compound & symmetry & case & method & result \\
\hline
trigonal ZnGa3Al2As6 (zinc gallium aluminum arsenide) & P31m, no. 157 & (10-11) surface plane & r2SCAN meta-GGA & surface formation energy 0.86 J m-2 \\
monoclinic LiBiTe2O8 & C2/c, no. 15 & - & r2SCAN meta-GGA & ΔEf -1.24 eV atom⁻¹ \\